Computed values

r2SCAN + spin-orbit coupling run on La3Au3Bi4 [I-43d] (remark: The undoped crystal's own electrons and holes change the coefficient by 10 μV/K or more up to 10¹⁸ per cm³ at 300 K, up to 10²⁰ at 600 K and up to 10²⁰ at 900 K, and the second set's often at heavier doping and lower temperature too. Those values, of which some even have their sign reversed, hang on the gap, and on giving electrons and holes the same relaxation time. r2SCAN usually makes a gap too narrow. HSE06 gives these bands a gap of 0.49 eV) finished: undoped carriers of each sign (300 K) = 4.2e+16 per cm³, undoped carriers of each sign (600 K) = 4.8e+18 per cm³, undoped carriers of each sign (900 K) = 3.3e+19 per cm³
r2SCAN + spin-orbit coupling run on As1 Mg1 Sb1 Sr2 [Cmc21] finished: undoped carriers of each sign (600 K) = 5.7e+14 per cm³, undoped carriers of each sign (900 K) = 5.3e+16 per cm³
HSE06 + spin-orbit coupling run on O2 Sc2 Te1 [I4/mmm] finished: undoped carriers of each sign (300 K) = 2.9e+15 per cm³, undoped carriers of each sign (600 K) = 1.3e+18 per cm³, undoped carriers of each sign (900 K) = 1.2e+19 per cm³
r2SCAN + spin-orbit coupling run on Cd1 O6 Pb2 U1 [P21/c] finished: undoped carriers of each sign (900 K) = 4.3e+16 per cm³
r2SCAN + spin-orbit coupling run on BiRhTeO6 [P-31c] (remark: The undoped crystal's own electrons and holes change the coefficient by 10 μV/K or more up to 10¹⁸ per cm³ at 900 K, and the second set's often at heavier doping and lower temperature too. Those values hang on the gap, and on giving electrons and holes the same relaxation time. r2SCAN usually makes a gap too narrow. HSE06 gives these bands a gap of 2.36 eV) finished: undoped carriers of each sign (600 K) = 2.8e+15 per cm³, undoped carriers of each sign (900 K) = 2.9e+17 per cm³
r2SCAN + spin-orbit coupling run on Cu1 Na1 S3 Zr1 [Cmcm] (remark: The undoped crystal's own electrons and holes change the coefficient by 10 μV/K or more up to 10¹⁸ per cm³ at 600 K and up to 10¹⁹ at 900 K, and the second set's often at heavier doping and lower temperature too. Those values hang on the gap, and on giving electrons and holes the same relaxation time. r2SCAN usually makes a gap too narrow. HSE06 gives these bands a gap of 1.40 eV) finished: undoped carriers of each sign (600 K) = 8.6e+16 per cm³, undoped carriers of each sign (900 K) = 2e+18 per cm³
HSE06 + spin-orbit coupling run on Cd1 Cu2 Se3 Sn1 Te1 [Cm] finished: undoped carriers of each sign (300 K) = 8.8e+13 per cm³, undoped carriers of each sign (600 K) = 5.4e+16 per cm³, undoped carriers of each sign (900 K) = 7e+17 per cm³
r2SCAN + spin-orbit coupling run on Ag1 Cd1 In1 S3 [Cm] (remark: The undoped crystal's own electrons and holes change the coefficient by 10 μV/K or more up to 10¹⁸ per cm³ at 600 K and up to 10¹⁹ at 900 K, and the second set's often at heavier doping and lower temperature too. Those values, of which some even have their sign reversed, hang on the gap, and on giving electrons and holes the same relaxation time. r2SCAN usually makes a gap too narrow. HSE06 gives these bands a gap of 1.25 eV) finished: undoped carriers of each sign (600 K) = 9.3e+16 per cm³, undoped carriers of each sign (900 K) = 1.2e+18 per cm³